Calculated properties

Task: estimate the r2SCAN result for CuCo₆Sc₁₂ (No. 204).
Answer: plasma frequency 1.69 eV, RMS Fermi velocity 1.64 ×10⁵ m/s, product of resistivity and mean free path 33.9 ×10⁻¹⁶ Ω m² and spin polarisation of the current -9 %

Task: estimate the r2SCAN result for Hg₂TcZr₃ (No. 123).
Answer: plasma frequency 3.24 eV, RMS Fermi velocity 3.44 ×10⁵ m/s, product of resistivity and mean free path 17.4 ×10⁻¹⁶ Ω m², minimum unscreened plasma frequency 3.09 eV, largest principal plasma frequency 3.31 eV and ρλ along the most favorable axis 17.1 ×10⁻¹⁶ Ω m²